With r2SCAN, we obtain for a near-interfacial O vacancy with incorporated hydrogen and fluorine in the all-amorphous SiO$_2$/InGaZnO$_4$ heterostructure (model no. 2) (6.6 Å into the a-InGaZnO$_4$ from interface 1) (remark: one site in one model; a nearby site is lower; a lower state of another sort isn't counted; a lower structure may be missing; not checked against measurements) a ΔE of passivation exchanging atoms with molecular H$_2$ and F$_2$ (negative means exothermic), E$_F$ = midgap of amorphous InGaZnO$_4$ of -5.66 eV and a passivation reaction energy (negative if exothermic) from HF (Fermi level at mid-gap of amorphous InGaZnO4) of -2.84 eV. Calculations on the O-site N dopant in a-InGaZnO$_4$ (fourfold O site in the pristine host with Ga at 1.83 Å and In at 2.11, 2.18 and 2.27 Å, E$_F$ = E$_C$, ½N$_2$ and ½O$_2$ as references) with HSE06 (remark: a learned potential made the glass; not checked against measurements, and a related check on crystals missed; a single hole may be bound too weakly; one site in one model) yield a ΔE$_f$ (charge 0) of 5.09 eV. With r²SCAN on PBEsol geometries, we obtain for randomly distributed substitutional Al on Ti sites in tetragonal titanium monoaluminide (P4/mmm) (c = 2.9/100 per lattice site, or 6% relative to Ti sites only) a g(E$_F$), electronic density of states per atom at the Fermi level of 0.70 states/(eV atom). Calculations on the gas-phase electron-impact dissociative ionization GaF$_3$(CO) + e⁻ → F⁺ + GaF$_2$(CO) + 2e⁻ with B2GP-PLYP-D3(BJ)//ωB97X-D3(BJ) (remark: not checked against measurements) yield a thermodynamic threshold (T = 0 K) of 22.82 eV. Calculations on the reaction cyclo[CH(SiH)CHCHCHCH]* → cyclo[CH(Si)CHCHCHCH]* + H* on Si-terminated C49-TiSi2(021) (axes a < c < b) with rev-vdW-DF2 (remark: not checked against measurements) yield a surface reaction energy ΔE, each adsorbate in its own cell of -0.08 eV. With r2SCAN, we obtain for Cl on O's site in amorphous Ga-Zn oxide (Ga:Zn = 1:5) (charge -1, as a chloride ion, with two electrons trapped near it, with Cl bonded to Zn at 2.40 Å, Zn at 2.54 Å) (remark: a learned potential made the glass; the ion has left its site, so it's more like an interstitial near a neutral vacancy) a highest harmonic vibrational frequency of the defect atoms (host fixed) of 231 cm-1 and a q$_{Bader}$ of that Cl of -0.70 e. With RPBE//rev-vdW-DF2, we obtain for SiCl$_3$I(ads) → SiCl$_2$I(ads) + Cl(ads) on Si-terminated PtSi(011) (axes b < a < c) (remark: further bonds break past the saddle; the reactant is unbound in this method, so this means little) an energy barrier for the surface reaction from the adsorbed initial state of 0.61 eV. With ωB97M-V//ωB97X-D3(BJ), we obtain for the gas-phase dissociation LaH2(OH)⁺ (rearranged) → LaH2 + OH⁺ (remark: not checked against measurements) a ΔE of dissociation at 0 K of 12.26 eV. With optB88-vdW//r²SCAN+rVV10, we obtain for the reaction [C4H4N]* + Ru(tmm)(CO)3 → [C4H4N]Ru(tmm)(CO)2* + CO (Ru(tmm)(CO)3 = tricarbonyl(trimethylenemethane)ruthenium) at a full inhibitor layer of pyrrole (bound by pyrrole → C4H4N* + ½ H2; 3.9 per nm²) on pristine TiN(100) (1.78 nm² periodic slab model) (remark: not checked against measurements; a higher saddle may lie on the way; from a constrained structure, not a true saddle) an E$_{TS}$ − E(separated reactants) of 1.43 eV and an activation energy E$_a$ referenced to the adsorbed state of 2.53 eV. With r²SCAN+rVV10, we obtain for a suspended 5-cation-layer-thick membrane cut parallel to the (100) plane of polar orthorhombic HfO$_2$ (Pmn2_1) (indexed with a = 3.4 Å, b = 5.1 Å, c = 3.8 Å, no adsorbates) (remark: not checked against measurements) an interlayer spacing between cation layers 1 and 2 (numbered from the surface, averaged over both faces) of 1.420 Å and an interlayer spacing between cation layers 2 and 3 (numbered from the surface, averaged over both faces) of 1.805 Å. Calculations on the gas-phase reaction WO2Br → WO2 + Br with a collision-limit estimate on PBE0-D3(BJ) with Lindemann falloff (remark: not checked against measurements) yield a decadic logarithm of the maximum rate coefficient in s⁻¹ at 300 °C in 100 Pa of N$_2$ of -24.1. With LAK on r²SCAN geometries, we obtain for Al-substituted In$_2$O$_3$ (Ia-3, 3.12% of In atoms replaced, dopant density 9.5×10²⁰ cm⁻³) (neutral dopant in a periodic supercell, site coordinated by 6 O, undoped r2SCAN lattice parameters, site symmetry -3, without SOC) (remark: the same calculation in HSE06 missed its lab check; another form is close in energy, and other methods may prefer it) a calculated change in E$_g$ with doping (host-like valence edge to host-like conduction edge) of -0.011 eV. Calculations on gaseous CFClI2 (name: chlorofluorodiiodomethane) with r²SCAN-D4//ωB97X-D3(BJ) (remark: not checked against measurements) yield an ionization energy (adiabatic, cation rearranged) of 9.10 eV, an EA_v of 1.14 eV, an adiabatic electron affinity of 2.06 eV and a vertical detachment energy of the anion of 2.73 eV. Calculations on the gas-phase dissociative electron attachment e⁻ + HfF4(NMe3) → HfF4⁻ + NMe3 with B2GP-PLYP-D3(BJ)//ωB97X-D3(BJ) (remark: not checked against measurements) yield a thermodynamic threshold (T = 0 K) of 0.92 eV. Calculations on a free-standing 0.98 nm diameter [111] nanowire of CoSi (P213) (54 atoms per repeat, as Co27Si27, 300 K, current along the wire) with RPBE on rescaled r²SCAN geometries (remark: not checked against measurements; partly reconstructed from the ideal cut; the k-mesh may miscount a channel) yield a ballistic electrical conductance for a chemical potential shift of -0.2 eV of 1.52 G₀, a ballistic electrical conductance for a chemical potential shift of -0.1 eV of 1.15 G₀, a ballistic electrical conductance for a chemical potential shift of +0.1 eV of 1.17 G₀ and a ballistic electrical conductance for a chemical potential shift of +0.2 eV of 1.76 G₀. Calculations on gaseous CH2SiH3 (name: silylmethyl radical) with ωB97M-V//ωB97X-D3(BJ) yield a C 2p weight in the hole orbital created by vertical ionization of 86 %, a H 1s weight in the hole orbital created by vertical ionization of 12 % and a hole-orbital RMS radius (vertical ionisation) of 1.4 Å. Calculations on HF adsorbed on the clean α-Al$_2$O$_3$(1$\bar{1}$02) surface (coverage 0.82 per nm², reacted: split into F (on Al) and H (on O), 1 F-H bond opened) with ωB97M-V//r²SCAN+rVV10 (remark: not checked against measurements) yield a reactive adsorption energy from the gas (negative if exothermic) of -2.20 eV. With optB88-vdW//rev-vdW-DF2, we obtain for the reaction IrCp(CO)2(g) + 5/12 O2(g) → Ir(s) + 5/6 CpH(g) + 17/6 CO(g) (remark: this method missed its lab check, putting depositions too far uphill) a reaction energy without zero-point or thermal corrections of 0.32 eV, a ΔG at 200 °C with each gas at 1 bar of -1.44 eV, a ΔG at 300 °C with each gas at 1 bar of -1.77 eV and a ΔG at 400 °C with each gas at 1 bar of -2.09 eV. With HSE06 + Boltzmann transport with a constant mean free path, we obtain for rhombohedral indium triphosphide (R$\bar{3}$m) (r²SCAN geometry) (remark: not checked against measurements) a relative resistivity change in a transverse magnetic field (orbital effect, averaged over three axes, B times mean free path of 100 T nm) of 1.9 %, a relative resistivity change in a transverse magnetic field (orbital effect, averaged over three axes, B times mean free path of 1000 T nm) of 97 %, an orbital Δρ/ρ (B ∥ I, three-axis average, Bℓ = 100 T nm) of 0.37 % and an orbital Δρ/ρ (B ∥ I, three-axis average, Bℓ = 1000 T nm) of 4.0 %. With HSE06, we obtain for Ca-Si co-doped wurtzite Al$_{0.75}$Sc$_{0.25}$N with 4.17% Ca and 4.17% Si on the cation sites (zero stress, one Al$_{32}$Sc$_{12}$Si$_2$Ca$_2$N$_{48}$ special quasirandom structure (SQS)) (remark: this method missed its lab check) a calculated energy band gap (counting any defect levels) of 4.26 eV. Calculations on an O atom (neighbours In at 2.08 Å (which has 5 O), In at 2.16 Å (6 O), In at 2.19 Å (5 O), In at 2.33 Å (6 O); 2.54 Å from the defect) at an O vacancy (charge 0; the missing O was bonded to 3 In and 1 Zn; nearest metals Zn at 1.6 Å, In at 2.0 Å, In at 2.2 Å, In at 2.4 Å and In at 3.6 Å) in amorphous mixed oxide of indium, gallium and zinc in the atomic proportions 5:1:3 (convolved with a 1 eV broadening function, energies calibrated on the observed peak of ZnO) with r²SCAN with a full core hole (remark: such values missed their lab check; a learned potential made the glass; it may ionize in a larger cell) yield an O K-edge absorption onset at a cross section of 0.25 Mb of 531.27 eV, an O K-edge absorption centroid position in the 528–548 eV window of 538.44 eV, a 1st peak energy in O K-XANES (of 3 peaks) of 532.5 eV, an O K-edge XAS peak position (peak 2 of 3) of 538.4 eV and an energy of the 3rd of 3 absorption maxima at the oxygen K edge of 541.9 eV. Calculations on the (110) antiphase domain boundary with a lateral shift in cubic aluminum monophosphide (F$\bar{4}$3m) (after shear displacement parallel to the boundary plane, starting from the ideal structure) with HSE06 on r²SCAN geometries (remark: not checked against measurements) yield a planar fault energy of 675 mJ/m². Calculations on isolated Rh atom on a suspended pristine 1T-PtSe$_2$ monolayer (at the energy maximum along the penetration reaction coordinate) with r²SCAN+rVV10 yield a deformation energy of the sheet of 5.51 eV. Calculations on a Si dangling bond (backed by three Si, a model of the Pb1 centre) near the interface of Si$_4$O$_5$N$_2$/Si(001) (1.0 Å into the Si from interface 2, total charge +1, reaction: Si-H → bare Si + H in a nearby bond) with HISS + transition-state theory with a kT/h prefactor (remark: one path at one site in one model; the products have a lower arrangement; the same calculation in HSE06 missed its lab check) yield a log10 of the ZPE-corrected reverse rate constant in s⁻¹ at 125 °C of 9.5 and a log10 of the ZPE-corrected reverse rate constant in s⁻¹ at 400 °C of 11.1. With r²SCAN+rVV10, we obtain for substitutional point defect S_N in an unsupported h-BN monolayer (remark: depends on the cell's size; not checked against measurements) a formation energy when neutral (from α-S and N2 gas) of 4.98 eV. With r²SCAN+rVV10, we obtain for the reaction Br* + H* → HBr(g) (recombinative desorption) at two neighbouring top atoms (Si-Br and Si-H) on otherwise H-covered 4H-SiC(0001) (0.98 nm² cell) (remark: its k-points omit Γ, so the gap may be too wide) an ε$_{HOMO}$ of the starting slab relative to the vacuum level of -6.31 eV, a vacuum-aligned lowest empty level of the slab before the surface reaction of -3.16 eV, a highest occupied level of the slab relative to the vacuum level after the reaction and removal of any gaseous product of -5.28 eV and a slab LUMO energy relative to vacuum after the reaction step (any gaseous product removed) of -3.63 eV. Calculations on an As dangling bond (backed by one As, one Ga and one In) with O in place of the As near the interface of Al2O3 on As-terminated In0.5Ga0.5As(001) (0.9 Å into the In0.5Ga0.5As from interface 1, the upper As-terminated (001) face of In0.5Ga0.5As against Al2O3) with HSE06 (remark: one site in one model; one charge is only metastable; this method missed its lab check) yield a (+1/0) charge transition level above the VBM of In$_{0.5}$Ga$_{0.5}$As of -0.08 eV. Calculations on gaseous B2H6 (name: diborane) with r²SCAN-D4//ωB97X-D3(BJ) (remark: not checked against measurements; the ion is at best metastable) yield an electron affinity (adiabatic, anion rearranged) of 0.04 eV and a vertical detachment energy of the rearranged anion of 3.13 eV. With RPBE, we obtain for S at the symmetric [1$\bar{2}$10] tilt grain boundary with (10$\bar{1}$2) boundary plane in hcp Ru (one solute per 0.69 nm² of boundary area) (remark: the same calculation in r2SCAN missed its lab check) a solute binding energy at the most stable site relative to a substitutional site in bulk Ru, negative if bound of -1.32 eV. With PBEsol + Boltzmann transport with a constant mean free path, we obtain for cubic Ir$_4$Ca$_3$Ge$_4$ (I$\bar{4}$3m) (r²SCAN geometry) (remark: the same calculation in r2SCAN missed its lab check) an apparent carrier conc. n$_{Hall}$ at 295 K (from magnitude of avg. R$_H$) of 2.67 ×10²² cm⁻³ and a ratio of Hall mobility to mean free path (in nm) at 295 K of 0.784 cm²/(V s). Calculations on an O vacancy near an interface of the Hf$_{0.5}$Zr$_{0.5}$O$_2$/SiO$_2$/Si(001) stack (0.9 Å into the amorphous Hf0.5Zr0.5O2 from interface 3, the second interface of SiO2 with Hf0.5Zr0.5O2, at a site bonded to 1 Si + 2 Zr) with HSE06 (remark: one site in one model; one charge is only metastable; the glass itself may hold the carrier; includes a wider rearrangement of the stack; not converged with the cell's size; a lower structure may be missing; this method missed its lab check) yield a +2/+1 trap level above the silicon valence band edge of 1.70 eV, a (+2/+1) charge transition level below the CBM of Si of -0.58 eV, an E$_t$ − E$_v$ (+2/+1), a-Hf$_{0.5}$Zr$_{0.5}$O$_2$ of 4.98 eV, an E$_{CBM}$(a-Hf$_{0.5}$Zr$_{0.5}$O$_2$) − ε(+2/+1) of 0.33 eV, an E$_t$ − E$_v$ (+2/+1), a-SiO$_2$ of 5.56 eV and an E$_{CBM}$(a-SiO$_2$) − ε(+2/+1) of 1.91 eV. With r²SCAN+rVV10//rev-vdW-DF2, we obtain for PF$_3$(ads) on RuSi(110) (CsCl structure type), mixed Ru–Si termination (periodic surface cell of 0.97 square nanometres) (remark: not checked against measurements) an average E$_{ads}$ at 1.0 adsorbates/nm², negative for exothermic adsorption of -1.89 eV, an average E$_{ads}$ at 2.1 adsorbates/nm², negative for exothermic adsorption of -1.87 eV, an average E$_{ads}$ at 3.1 adsorbates/nm², negative for exothermic adsorption of -1.86 eV, an average E$_{ads}$ at 4.1 adsorbates/nm², negative for exothermic adsorption of -1.81 eV, an average E$_{ads}$ at 5.1 adsorbates/nm², negative for exothermic adsorption of -1.60 eV and an average E$_{ads}$ at 6.2 adsorbates/nm², negative for exothermic adsorption of -1.30 eV.